Calculated properties

Q: What does DFT (LDA) give for ZnTe (remark: doubtful)?
A: The mean high-frequency relative permittivity is 9.158 and the zero-frequency electronic refractive index (directional average) is 3.026.
As measured, it has an electronic permittivity of 7.28 (300 K) and a refractive index of 2.71 (sphalerite, 298 K, average between LO phonon and gap (n infinity)).

Q: What does DFT (r2SCAN) give for tetragonal ordered Mg0.5Cd0.5S (P-4m2)?
A: The mean high-frequency relative permittivity is 4.517, the zero-frequency electronic refractive index (directional average) is 2.125 and the Δn (n_e − n_o) is -0.009.

Q: What does DFT (r2SCAN) give for orthorhombic Zn2Cd2SeTe3 (Amm2) (remark: doubtful)?
A: The mean high-frequency relative permittivity is 7.544 and the zero-frequency electronic refractive index (directional average) is 2.747.

Task: estimate the DFT (PBEsol) result for monoclinic Sr2La2O2Te3 (C2/m) (remark: doubtful).
Answer: mean high-frequency relative permittivity 7.050 and zero-frequency electronic refractive index (directional average) 2.655

Q: What does r2SCAN+D3(BJ)-ATM give for tetragonal NaPtPO4 (I4/mcm)?
A: The mean high-frequency relative permittivity is 3.151, the zero-frequency electronic refractive index (directional average) is 1.775 and the Δn (n_e − n_o) is 0.508.

Q: What does DFT (r2SCAN) give for triclinic ZnC4H4SeS3 (P1)?
A: The mean high-frequency relative permittivity is 3.657 and the zero-frequency electronic refractive index (directional average) is 1.912.

Q: What does DFT (r2SCAN) give for rhombohedral CaZn2WO6 (R3)?
A: The mean high-frequency relative permittivity is 4.494, the zero-frequency electronic refractive index (directional average) is 2.120 and the Δn (n_e − n_o) is -0.046.

Task: estimate the DFT (PBEsol) result for tetragonal YScCu2O2Te2 (P4mm) (remark: doubtful).
Answer: mean high-frequency relative permittivity 10.81 and zero-frequency electronic refractive index (directional average) 3.288

Task: estimate the DFT (LDA) result for SrCaCdI6 (P312).
Answer: mean high-frequency relative permittivity 4.480, zero-frequency electronic refractive index (directional average) 2.117 and Δn (n_e − n_o) -0.099

Task: estimate the DFT (LDA) result for orthorhombic ordered Cs0.2K0.8Cl (Immm).
Answer: mean high-frequency relative permittivity 2.424 and zero-frequency electronic refractive index (directional average) 1.557

Task: estimate the DFT (PBEsol) result for monoclinic Li2Ba2ZrS5 (C2/m) (-0.5% biaxial strain in the (001) plane) (remark: doubtful).
Answer: mean high-frequency relative permittivity 6.258 and zero-frequency electronic refractive index (directional average) 2.502

Q: What does DFT (PBEsol) give for monoclinic BaSr3Cd2Sb4 (Cm) (remark: doubtful)?
A: The mean high-frequency relative permittivity is 12.15 and the zero-frequency electronic refractive index (directional average) is 3.486.

Task: estimate the r2SCAN+D3(BJ)-ATM result for tetragonal BeLiVO4 (I-4) (+2.25% biaxial strain in the (100) plane).
Answer: mean high-frequency relative permittivity 3.306 and zero-frequency electronic refractive index (directional average) 1.818

Q: What does DFT (r2SCAN) give for tetragonal CsNa2CuS2 (I4/mmm)?
A: The mean high-frequency relative permittivity is 3.512, the zero-frequency electronic refractive index (directional average) is 1.874 and the Δn (n_e − n_o) is 0.145.

Task: estimate the DFT (PBEsol) result for monoclinic NaIn2GaI4 (P2/m) (remark: doubtful).
Answer: mean high-frequency relative permittivity 7.254 and zero-frequency electronic refractive index (directional average) 2.693

Q: What does DFT (LDA) give for cubic perovskite CsMgCl3 (Pm-3m)?
A: The mean high-frequency relative permittivity is 3.217, the zero-frequency electronic refractive index (directional average) is 1.794 and the Δn (n_e − n_o) is 0.000.